formula & symmetry & case & method & result & expt. \\
\hline
trigonal Pb$_{2}$TiNbSe$_{6}$ & #164 & - & LDA & atomic volume 23.3 Å^3/atom & - \\
alpha-quartz silicon dioxide & #154 & - & r²SCAN & electron effective mass 0.50 mₑ & SiO2 (amorphous): electron mass = 0.5 m_e (film, tunnelling effective mass, thermally grown thin oxide, Fowler-Nordheim tunnelling) \\
open-framework silicon (Si24) & - & - & r²SCAN & shear sound speed (polycrystalline) 4.953 km/s; θ$_{D}$^el 586.9 K & Si (Fd-3m): transverse speed of sound = 5.84 km/s (approximate, anisotropic); Si (diamond, Fd-3m): Debye temperature = 636 K (calorimetric, low-temperature limit) \\
rhombohedral LiAgTa$_{2}$O$_{6}$ & #146 & (0001) biaxial strain, ε$_{∥}$ = -3%, ε$_{⊥}$ = 0 & PBEsol & computed lowest direct bandgap 2.187 eV & - \\